Calculated properties

formula  space group  case  functional  remark  result  experiment
Mg1 O3 V1  Cmcm  temperature: 300, mass of: Mg, mass: 50.9  Boltzmann equation in r2SCAN+U, with Mg's mass set to 50.9  without scattering by spins  r2SCAN+U Boltzmann-transport lattice thermal conductivity κ_lat at 300 K, averaged over x, y and z, with the mass of one element artificially changed 11.07 W/(m K); largest eigenvalue of the κl tensor at 300 K (Peierls–Boltzmann equation, r2SCAN+U, mass of one species rescaled) 12.46 W/(m K); r2SCAN+U BTE phonon thermal conductivity κph in the direction of poorest heat conduction at 300 K, with one element's atomic mass changed 9.31 W/(m K); lattice thermal conductivity anisotropy ratio κ_max/κ_min at 300 K (BTE, r2SCAN+U, one element's mass changed) 1.34; average κL without isotope scattering at 300 K (r2SCAN+U BTE, one element's mass changed) 11.15 W/(m K); a-axis lattice thermal conductivity at 300 K (BTE, r2SCAN+U, atomic mass of one element modified) 11.44 W/(m K)  -
CaMg(AsO4)(OH)  P212121  -  r2SCAN meta-GGA  -  K0 94 GPa  -
Al3 B1 P4  P-43m  -  r2SCAN meta-GGA  -  modulus of rigidity 65 GPa; Young's modulus E 160 GPa  -
Cd2 Se3 Zn1  Cc  -  perturbation theory (r2SCAN)  -  ε∞ used in AMSET 6.5  -
Cl6 Cs2 Ho1 Na1  Fm-3m  -  the Bethe-Salpeter equation (on r2SCAN's bands)  -  Eb^BSE (lowest singlet exciton) 1.784 eV; E(S1) − E(T1) 207.6 meV; lowest bright exciton oscillator strength for optimally polarised light 2.9 per nm³; total oscillator strength density of the lowest-lying bright exciton 2.85 per nm³; splitting between the lowest singlet and the first non-dark singlet 387 meV; E(first bright exciton) − E(S1) 387 meV  -
spinel manganese ferrite  Fd-3m  -  r2SCAN+U, quasi-harmonic to first order  -  average linear thermal expansion coefficient at 300 K (r2SCAN+U) 6.4 10⁻⁶/K; linear expansion coefficient α averaged over 300–1000 K using r2SCAN with a Hubbard U correction 7.8 10⁻⁶/K; thermodynamic Grüneisen parameter at 300 K from r2SCAN with a Hubbard U correction 1.10; product of volumetric thermal expansion coefficient and isothermal bulk modulus at 300 K (r2SCAN+U) 3.21 MPa/K; thermal expansion coefficient along the a axis at 300 K (r2SCAN+U) 6.4 10⁻⁶/K; coefficient of linear thermal expansion in the b direction at 300 K calculated with r2SCAN+U 6.4 10⁻⁶/K  linear thermal expansion coefficient 12.5 10⁻⁶/K (spinel, listed for 800 °C), linear thermal expansion coefficient 12.5 10⁻⁶/K (spinel, mean value)
Mg1 O6 Ti1 Tm2  P21/c  -  the Bethe-Salpeter equation (on r2SCAN's bands)  -  Eb^BSE (lowest singlet exciton) 1.058 eV; E(S1) − E(T1) 185.1 meV; lowest bright exciton oscillator strength for optimally polarised light 1.0 per nm³; total oscillator strength density of the lowest-lying bright exciton 0.32 per nm³; splitting between the lowest singlet and the first non-dark singlet 0.000 meV; E(first bright exciton) − E(S1) 0.000 meV  -
Dy2 O7 Pt2  Fd-3m  -  HSE06 hybrid DFT  4f moments left out  magnetic moment 0.00 μ_B/atom  -
In1 N3 Zr4  P63/mmc  -  r2SCAN, from the Fermi surface  -  average unscreened plasma frequency 2.46 eV  -
Ga2 Mg1 N4 Si1  Pmn21  -  r2SCAN+rVV10  -  mass density 4.71 g/cm3; energy above the convex hull of competing phases 6 meV/atom; E_coh per atom 5.05 eV atom⁻¹  -
Ag3 Cd1 I3  C2/m  -  r2SCAN+rVV10  -  calculated bandgap energy 0.74 eV  -
MgIr7  Fm-3m  -  r2SCAN, from the optical spectrum  -  free-carrier plasma frequency ωp 7.49 eV  -
Ge2Sb2Se5  P-3m1  -  r2SCAN+D4  -  E_form -0.22 eV atom⁻¹  -
La7 Rh5  C2/m  -  r2SCAN meta-GGA  -  mass density 7.43 g/cm3; energy above the convex hull of competing phases 19 meV/atom; E_coh per atom 5.26 eV atom⁻¹; D(EF) 0.62 per eV per atom  -
1T-hafnium disulfide  -  -  r2SCAN+D4  -  magnetic moment 0.00 μ_B/atom  -
tin sesquioxide  R-3  -  Boltzmann equation in r2SCAN+rVV10  -  r2SCAN BTE coherent share of κ_lat at 300 K 1.02 %; mean phonon Γ/ω at 300 K (r2SCAN BTE) 1.07 %; average κ_lat (r2SCAN+vdW, 300 K) 19.5 W/(m K)  -
La10 O3 Sn4  I4/mmm  -  the bands' velocities (r2SCAN, with PBEsol's spin-orbit correction)  -  r²SCAN intraband plasma frequency with spin-orbit coupling correction, if any 3.12 eV  -
Hg1 Mg2 Se3  Cmc21  temperature: 300  r2SCAN meta-GGA  -  lattice contribution to the c-axis thermal conductivity at 300 K from Boltzmann transport theory at the r2SCAN level 1.83 W/(m K)  -
Al1 Sn2 Zr5  I4/mcm  -  DFT (PBEsol)  -  mass density 7.07 g/cm3; energy above the convex hull of competing phases -16 meV/atom; D(EF) 0.89 per eV per atom  -
chalcopyrite cadmium tin phosphide  I-42d  temperature: 300, mass of: Cd, mass: 65.4  Boltzmann equation in r2SCAN+rVV10, with Cd's mass set to 65.4  -  directionally averaged κL at 300 K from the r2SCAN phonon BTE with one element's mass altered 23.46 W/(m K); lattice thermal conductivity along the most conductive direction at 300 K (BTE, r2SCAN, atomic mass of one element changed) 24.45 W/(m K); lowest directional κL at 300 K (r2SCAN, phonon BTE, mass of one element altered) 22.97 W/(m K); lattice thermal conductivity anisotropy κ_max/κ_min at 300 K with one element's mass changed (BTE, r2SCAN) 1.06; r2SCAN BTE isotope-pure κph at T = 300 K, averaged over directions, with one element assigned a different mass 24.80 W/(m K); mean fractional linewidth ⟨Γ/ω⟩ at T = 300 K from the phonon BTE (r2SCAN, one element assigned a different mass) 0.46 %  -
LiNbO3-type magnesium titanate  R3c  -  HSE06 hybrid DFT  -  calculated bandgap energy 5.11 eV  MgTiO3 (R-3): band gap 3.7 eV (298 K)
Ag1 In1 S4 Si1  I-4  (3 0 1) slab  r2SCAN+rVV10  -  surface energy per unit area 0.59 J m⁻²  -
aluminum monotelluride  P63/mmc  -  a model fitted to full electron-phonon transport (PBEsol, on bands fitted to HSE06's, with spin-orbit coupling)  -  maximum p-type power factor 8 μW/(cm K²)  -
Nd2 Si4 Ta3  P21/c  -  r2SCAN meta-GGA  -  cell volume per atom 18.6 Å³/atom  -